Compound & Functional & Remark & log10 of the upper limit to the high-pressure-limit rate constant (s⁻¹) at 200 °C & log10 of the upper limit to the high-pressure-limit rate constant (s⁻¹) at 300 °C & log10 of the upper limit to the high-pressure-limit rate constant (s⁻¹) at 400 °C \\
\hline
gas-phase reaction GaH2Et → GaH2 + Et & a collision-limit estimate on r2SCAN-D4//PBE0-D3(BJ) & not checked against measurements & -11.1 & -5.9 & -2.3 \\